First-principles data

| formula | symmetry | theory | calculated smallest direct gap [eV] |
|---|---|---|---|
| PtTl2I4Cl2 | No. 14 | HSE06 | 1.54 |